DFT results

DFT (r2SCAN) gives the (001) face of monoclinic AcRhSi3 (actinium rhodium silicide) in C2/m an electron work function of 2.7 eV. DFT (r2SCAN) gives the (10-2) face of monoclinic Mn2Fe7Si3 (manganese iron silicide) in P2_1/m an electron work function of 4.5 eV. DFT (r2SCAN) gives the (10-11) face of hexagonal ZrBeSi (zirconium beryllium silicide) in P6_3/mmc an electron work function of 3.7 eV. DFT (r2SCAN) predicts that the (111) face of orthorhombic PtAlSi (platinum aluminum silicide) in Cmce has an electron work function of 4.5 eV. r²SCAN+rVV10 gives the (10-11) face of trigonal KLa2Te3 (potassium lanthanum telluride) in P-3m1 an electron work function of 2.8 eV. r²SCAN+U gives the (0001) face of trigonal Co2 Ni4 O7 in P-3m1 an electron work function of 7.6 eV. DFT (r2SCAN) gives the (10-10) face of hexagonal MgTaAs2 (magnesium tantalum arsenide) in P6_3/mmc an electron work function of 4.5 eV. DFT (r2SCAN) predicts that the (10-14) face of rhombohedral La2 N1 S1 in R-3m has an electron work function of 1.9 eV. DFT (r2SCAN) gives the (110) face of cubic ZrRhGe (zirconium rhodium germanide) in F-43m an electron work function of 3.8 eV. DFT (r2SCAN) gives the (111) face of cubic Ba2ZnTaO6 (barium zinc tantalum oxide) in Fm-3m an electron work function of 4.9 eV. DFT (r2SCAN) predicts that the (001) face of tetragonal As1 Se2 Si1 Zr2 in P-4m2 has an electron work function of 4.7 eV. DFT (r2SCAN) gives the (100) surface of Ag15Sn2P15N32 in I-4 an electron work function of 5.4 eV. DFT (r2SCAN) predicts that the (112) face of tetragonal ZrTiSi (zirconium titanium silicide) in I4/mmm has an electron work function of 4.2 eV. DFT (r2SCAN) predicts that the (11-22) face of hexagonal Y5Si3 (yttrium silicide) in P6_3/mcm has an electron work function of 3.2 eV. Measurements on Y5Si3 (P63/mcm) find a work function of 3.5 eV. DFT (r2SCAN) predicts that the (100) face of orthorhombic intermetallic La2Ni2Ga in Immm (non-spin-polarized) has an electron work function of 2.1 eV. r²SCAN+rVV10 gives the (13-1) surface of Pt3Ag2Au4 in C2/m an electron work function of 5.2 eV. DFT (r2SCAN) gives the (110) surface of TaRe24Al4 in I-43m an electron work function of 5.0 eV. DFT (r2SCAN) predicts that the (2-1-12) face of trigonal C2 Hf6 N6 Ti3 in P-31m has an electron work function of 2.9 eV. DFT (r2SCAN) predicts that the (001) face of monoclinic Ge1 S4 Y4 in C2/m has an electron work function of 4.2 eV. DFT (r2SCAN) predicts that the (112) face of tetragonal BaPd4Al2Si2 (barium palladium aluminum silicide) in P4/mmm has an electron work function of 3.9 eV. r²SCAN+rVV10 predicts that the (0001) face of trigonal intermetallic Fr2Au in P-3m1 has an electron work function of 1.9 eV. DFT (PBEsol) gives the (001) face of orthorhombic C1 Ge1 Y3 in Pnma an electron work function of 2.4 eV. DFT (r2SCAN) gives the (01-12) face of rhombohedral intermetallic ScNi3 in R-3m an electron work function of 4.1 eV. DFT (r2SCAN) predicts that the (20-1) face of monoclinic Sc4Ti2C5 (scandium titanium carbide) in C2/m has an electron work function of 2.4 eV.